Computed values

[HSE06@PBE] Ga4AlAs5 [Cm], (010) surface, 8.2 Å film: computed smallest direct gap = 1.843 eV [lab value: Al0.2Ga0.8As (alloy, F-43m): band gap = 1.76 eV (film, low temperature, -400 mV bias, photocurrent onset)]
[PBE0@PBE] YNbO4 [P2/c], (001) surface, 7.9 Å film: electron affinity χ = 2.41 eV
[DFT-PBEsol] CdZn4S4Te [R3m], (010) surface, 4.0 Å film: computed bandgap energy = 2.82 eV
[DFT-r2SCAN] Ca4Mg3PbGe4 [P-43m]: mean atomic volume = 26.8 Å^3/atom